Computed values

Calculations on the F–F complex (Fᵢ–F_O) in m-ZrO₂ with DFT-HSE06 (remark: F_O–F_i can rearrange into a lower defect) yield a (+1/0) donor level above the valence band of 0.69 eV, a (+1/0) donor level below the conduction band of 4.51 eV, a (0/−1) acceptor level above the valence band of 5.13 eV and a (0/−1) acceptor level below the conduction band of 0.08 eV. Calculations on the (11-2) surface of Cu3GaAl2Se6 (C2) (ending in 3 Se over Ga2Al, 3 Se and 3 Al, from the bulk band edges) with DFT-HSE06 yield an electron affinity (EA) of 3.95 eV. Calculations on B-site Si (SiB) in orthorhombic CaGaO₄B (Ccc2) with r2SCAN with HSE06 band edges yield a (+1/0) donor level above the valence band of 4.72 eV, a (+1/0) donor level below the conduction band of 1.14 eV, a (0/−1) acceptor level above the valence band of 4.99 eV and a (0/−1) acceptor level below the conduction band of 0.86 eV. Calculations on P-site C (CP) in monoclinic Ca₃Si₈P₁₄ (P2₁/c) (reduced coordinates (0.42, 0.68, 0.72), position 4e) with r2SCAN with HSE06 band edges yield a (0/−1) acceptor level above the valence band of 0.04 eV and a (0/−1) acceptor level below the conduction band of 1.49 eV.